tetragonal Ag1 Ga3 Y1 (I-4m2) | r2SCAN meta-GGA | volume: 19.0 Å³ per atom
hexagonal Al1 Ba3 N3 (P63/m) | r2SCAN meta-GGA | volume: 23.2 Å³ per atom
CaAg2PbCl8 (P2/m) | r²SCAN+rVV10 | volume: 26.0 Å³ per atom
rhombohedral N2 Ti4 Zr1 (R-3m) | r2SCAN meta-GGA | volume: 13.9 Å³ per atom
cubic Cl6 Cs2 Li1 Pu1 (Fm-3m) | r²SCAN+U | volume: 30.0 Å³ per atom
rhombohedral F6 Os1 Tl1 (R-3m) | r2SCAN meta-GGA | volume: 16.9 Å³ per atom
GdCo2SiC (Cmcm) | r2SCAN meta-GGA | volume: 13.1 Å³ per atom
orthorhombic Ca3 In3 Zn8 (Immm) | r2SCAN meta-GGA | volume: 20.3 Å³ per atom